Calculated properties

[r2SCAN+rVV10] coherent epitaxial Cu layer on the clean TiN(111) surface with Ti as the outermost substrate layer, 2 monolayers (remark: the slab's magnetism may be an artefact): electronic work function (EWF) = 4.48 eV, shortest adlayer–Ti(substrate) interatomic distance, first adlayer = 2.65 Å, QTAIM (Bader) charge per atom of the first layer = -0.53 e, surface-layer spin moment per atom, magnitude, from Hirshfeld analysis = 0.00 μ_B, top-layer d-band center, ε_d − E_F = -1.97 eV
[r2SCAN+rVV10] pristine Mo(110), reaction MoCl5 → MoCl4* + Cl* at a full inhibitor layer of pinacolborane (bound by HBpin → BC6H12O2* + ½ H2; 2.6 per nm²), 1.54 nm² cell (remark: an unconfirmed saddle): shorter active Mo-Cl distance in the transition state = 2.57 Å, TS Mo···Cl distance, longer reacting contact = 3.93 Å
[HSE06 on r2SCAN+rVV10 geometries] slab model of the orthorhombic Pca21 HfO2 (011) surface (free-standing, 8 cation layers), polar axis c, at -3% biaxial strain, bare (remark: not checked against measurements; it may have no barrier to the lower form; only metastable; the k-mesh can miss a band edge): ionisation energy of the positively polarised face = 5.49 eV, ionization energy of the negative polar surface = 7.16 eV, electron affinity χ of the positively poled surface = 2.63 eV, depth of the conduction band minimum below the vacuum level of the negative polar face = 4.30 eV, theoretical band gap (counting any surface states) = 2.86 eV
[ωB97M-V//ωB97X-D3(BJ)] gaseous MoF5(SMe), name: pentafluoro(methanethiolato)molybdenum: Mo 4d component of the MO hosting the attached electron after geometry relaxation of the anion = 66 %, F 2p component of the MO hosting the attached electron after geometry relaxation of the anion = 25 %, fraction of the relaxed anion's excess-electron orbital outside the occupied free-atom shells = 6 %, root-mean-square radius of the excess electron's orbital at the optimized anion geometry = 1.4 Å
[PBEsol] Cu (space group Fm-3m), Rh_Cu at the 60° 1/2⟨110⟩ dislocation, Burgers vector 1/2⟨110⟩, line along ⟨110⟩, glide plane (111), one defect per 7.6 Å of line: Rh nearest-neighbour distance in bulk = 2.54 Å, Löwdin charge of Rh in the bulk = -0.42 e
[r2SCAN+rVV10] wurtzite-structure ZnO containing 4.17 at.% lithium and 4.17 at.% yttrium relative to total cations, stress-free, one quasi-random Zn44Li2Y2O48 cell: mean BEC of Zn perpendicular to c = 2.07 e, average Born effective charge of Zn, ∥ c = 2.12 e, mean BEC of Li perpendicular to c = 1.04 e, average Born effective charge of Li, ∥ c = 1.07 e, mean BEC of Y perpendicular to c = 3.37 e, average Born effective charge of Y, ∥ c = 3.57 e
[optB88-vdW//r2SCAN+rVV10] a-TiO2 (4.1 OH/nm²), inhibitor layer of trimethoxy(propyl)silane (bound by Si(nPr)(OMe)3 + H* → SiC5H13O2* + CH4O), 1.46 nm² cell (remark: r2SCAN+rVV10 missed its lab check on layers' densities and losses; one patch of a glass that a learned potential made; sensitive to the site): saturation coverage, until sites run out or further molecules gain over 0.8 eV less than the first = 2.7 molecules per nm²
[r2SCAN-D4//ωB97X-D3(BJ) (ωB97X-V for some structures)] metathesis reaction MoOF4 + Si2H6 → MoH(O)F3 + SiH3SiH2F in the gas phase (remark: not checked against measurements): ΔH‡ (298 K, singlet path, vs. separated reactants) = 79.6 kJ/mol
[RPBE-D3(0) on r2SCAN+rVV10 geometries] one H2O molecule on free-standing monolayer h-BN with a ten-atom hole (two fused rings) whose 8 rim atoms each carry one H, the relaxed defect's two sides differ, and one is called the upper (remark: r2SCAN+rVV10 missed its lab check on the few such cases measured; the molecule can also react with the sheet): adsorption energy (in its physisorption well on the upper side, negative if bound) = -0.370 eV
[LC-ωPBE-D3(BJ)/SMD//B3LYP-D4] the aqueous cleavage of the Si-N bond of Si(NH2)2F-NHSiH3 (a cluster model of silicon nitride) by acid hydrolysis with H3O⁺, 3 further explicit waters, etchant at 1 mol/L, associative path (remark: this method missed its lab check): relative Gibbs energy of the pre-reactive complex (25 °C, separated reactants as zero) = -2.8 kJ/mol, G(TS1) − G(separated reactants) for Si–O formation at 25 °C = 14.4 kJ/mol, Gibbs free energy of the first intermediate (adduct) relative to the separated reactants at 25 °C = -13.1 kJ/mol, ΔG‡(TS2, H transfer) measured from the separated reactants at 25 °C = -13.5 kJ/mol, relative Gibbs energy of the adduct INT2 (25 °C, separated reactants as zero) = -20.0 kJ/mol, relative free energy ΔG of the adduct INT3 at 25 °C with the separated reactants as reference = -65.1 kJ/mol
[HSE06 (relaxed in HSE06) + transition-state theory with r2SCAN prefactors] missing oxygen atom in amorphous Ga-Zn oxide with an Ga-to-Zn atomic ratio of 5:1, mean over samples (remark: a learned potential made the glass; not checked against measurements): log₁₀ D_q (cm² s⁻¹), q = +2, at 100 °C = -23.3, log₁₀ D_q (cm² s⁻¹), q = +2, at 200 °C = -18.7, log₁₀ D_q (cm² s⁻¹), q = +2, at 300 °C = -15.6, log₁₀ D_q (cm² s⁻¹), q = +2, at 400 °C = -13.5
[RPBE] interstitial F at the asymmetric 70° grain boundary (10 -6 -4 1)/(8 -6 -2 -9) in hcp Ru, site ranked 57 of 79 from the most stable by a learned potential, 0.99 solute atoms per nm² (remark: not checked against measurements; it moved off that site as it relaxed): segregation energy E_seg, referenced to the lowest-energy site in bulk Ru (negative means segregation is favorable) = -2.16 eV
[PBEsol] α-cristobalite SiO2(101) with a single-silanol density of 4.9 nm⁻², band of the O-H stretch of OH bonded to Si (3 modes per cell) at the reacting site after the step Hf-O-H* + ZrCl4 → Hf-O-ZrCl3* + HCl (earlier: HfCl4 binds at O-H and loses Cl as HCl, then H2O replaces the grafted group's Cl with OH, releasing HCl (three times)), 1.6 nm² cell (remark: the product may have lower forms): mean bond distance of the stretching bonds = 0.977 Å
[r2SCAN on HSE06 geometries] β-Si3N4, Pt at an interstitial site, charge -1, spin 1/2, about C3h symmetry, nucleus: Si with 4 N at 1.72 to 1.74 Å, 3.97 Å from the atom with the most spin, mean of 6 alike (remark: this charge is never the stable one; the isotropic part lacks core polarization): Si-29 contact hyperfine constant = 0.07 MHz, ²⁹Si dipolar hyperfine coupling T (A∥ = a_iso + 2T) = -0.35 MHz
[r2SCAN+rVV10//rev-vdW-DF2] OH adlayer on Al-terminated Al3Ti(110), 1.4 nm² cell (remark: not checked against measurements): adsorbate formation energy averaged over the layer, 0.7 nm⁻², with chemical potentials set by H2O(g) and H2(g) = -1.36 eV
[DD-PBE0 on HSE06 geometries] diamond cubic Si (space group Fd-3m), B-vacancy complex, charge -1, spin 1, about C3v symmetry, nucleus: Si with 4 Si at 2.36 to 2.37 Å, 3.99 Å from the atom with the most spin, mean of 6 alike (remark: the isotropic part lacks core polarization): Si-29 contact hyperfine constant = -12.4 MHz, ²⁹Si dipolar hyperfine coupling T (A∥ = a_iso + 2T) = -1.97 MHz